We ran r²SCAN on the recoil ejection of SiBr from the surface of Si(100)-(2×1), with one H on each dimer atom, then modified (H replaced by Br: 1.7 per nm²) (kick along the outward normal to the group SiBr as a whole, which has 3 Si-Si bonds to the surface and whose Si lies 2.08 Å below the highest atom, 1.18 nm² cell at 0 K) (remark: this method missed its lab check on differences between elements' cohesive energies) and found that its frozen-atom removal energy (to take neutral SiBr far away with every atom frozen) is 6.41 eV. When the recoil ejection of Ru from the surface of Ru(0001), with a quarter layer of O in hcp hollows (2×2) (outward normal recoil of Ru (10 Ru-Ru, 1 Ru-O surface bonds, depth 1.14 Å below the top atom), cell area 1.01 nm², 0 K) is calculated with r2SCAN+rVV10 on r2SCAN geometries (remark: the same calculation in r2SCAN missed its lab check on differences between elements' cohesive energies), the frozen-atom removal energy (to take neutral Ru far away with every atom frozen) is 9.01 eV. When the recoil ejection of AlCl from the surface of (111)-oriented aluminum with 3.6 × 10¹⁴ chlorine atoms/cm² added to its bare surface (kick along the outward normal to the group fragment of 1 Al and 1 Cl as a whole, which has 2 Al-Al and 2 Al-Cl bonds to the surface and whose Al lies 1.65 Å below the highest atom, 0.83 nm² cell at 0 K) is calculated with RPBE on r2SCAN geometries (remark: the same calculation in r2SCAN missed its lab check on differences between elements' cohesive energies), the frozen-atom removal energy (to take neutral fragment of 1 Al and 1 Cl far away with every atom frozen) is 2.18 eV. We ran PBEsol on r2SCAN geometries on the recoil ejection of Si from the surface of H/Si₀.₅Ge₀.₅(100)-(2×1) at a coverage of 1 H per dimer atom (kick along the outward normal to the Si atom, which has 3 Si-Ge and 1 Si-Si bonds to the surface and lies 2.69 Å below the highest atom, 1.22 nm² cell at 0 K) (remark: not checked against measurements) and found that its frozen-atom removal energy (to take neutral Si far away with every atom frozen) is 8.59 eV. When the recoil ejection of SiCl from the surface of (101) surface of α-cristobalite SiO₂ bearing 4.9 single silanols per nm², with 0.6 HCl per nm² added (whole SiCl group kicked along the outward surface normal, 3 Si–O bonds to the surface, group's Si atom 3.51 Å below the topmost atom, 1.63 nm² cell, 0 K) is calculated with RPBE on r2SCAN geometries (remark: not checked against measurements), the frozen-atom removal energy (to take neutral SiCl far away with every atom frozen) is 14.36 eV. We ran r²SCAN on the recoil ejection of Br from the surface of bare a-HfO₂ modified by 2:1 Br-for-O replacement (0.8/nm²) (PKA: Br with 2 Br–Hf bonds to the surface, depth from topmost atom: 0.40 Å, direction: outward normal, cell: 1.19 nm², temperature: 0 K) (remark: not checked against measurements; a learned potential made the glass) and found that its frozen-atom removal energy (to take neutral Br far away with every atom frozen) is 5.24 eV. When the recoil ejection of MoO from the surface of monolayer of MoS2, then modified (S replaced by 2 O: 2.9 per nm²) (kick along the outward normal to the group MoO as a whole, which has 1 Mo-S and 3 Mo-O bonds to the surface and whose Mo lies 1.53 Å below the highest atom, 1.40 nm² cell at 0 K) is calculated with r2SCAN+rVV10 on r2SCAN geometries (remark: not checked against measurements), the frozen-atom removal energy (to take neutral MoO far away with every atom frozen) is 10.15 eV. When the recoil ejection of TiO from the surface of TiN(100) slab, bare before N was replaced by 2 O at 1.4 per nm² (whole-group outward normal kick of TiO (shared ligands counted), surface bonds 4 Ti-N + 4 O-Ti, Ti depth 2.24 Å below the highest atom, 0.71 nm² cell at 0 K) is calculated with r2SCAN+rVV10 on r2SCAN geometries (remark: not checked against measurements), the frozen-atom removal energy (to take neutral TiO far away with every atom frozen) is 13.58 eV. When the recoil ejection of O from the surface of rearranged form of amorphous Al2O3 with F (kick along the outward normal to the O atom, which has 3 O-Al bonds to the surface and lies 1.41 Å below the highest atom, 1.11 nm² cell at 0 K) is calculated with HSE06 on r2SCAN geometries (remark: not checked against measurements; a learned potential made the glass), the frozen-atom removal energy (to take neutral O far away with every atom frozen) is 9.61 eV. We ran HSE06 on r2SCAN geometries on the recoil ejection of N from the surface of AlN(10-10) with one OH on each top Al and one H on each top N (PKA: N with 4 N–Al bonds to the surface, depth from topmost atom: 3.08 Å, direction: outward normal, cell: 0.93 nm², temperature: 0 K) (remark: not checked against measurements) and found that its frozen-atom removal energy (to take neutral N far away with every atom frozen) is 11.57 eV.